[DD-PBE0 on HSE06 geometries] zinc-blende Si0.5Ge0.5, substitutional Ag impurity at the Si site, an ordered alloy, charge -2, spin 1/2, about C1 symmetry, nucleus: Ag with 4 Ge at 2.44 to 2.49 Å, part of the defect, 2.49 Å from the atom with the most spin (remark: transition-metal guests' couplings missed their lab check; the orbital term is left out, and may be large): isotropic ¹⁰⁷Ag hyperfine coupling a = 8.69 MHz, axial ¹⁰⁷Ag hyperfine coupling b (A∥ = a + 2b) = -12.8 MHz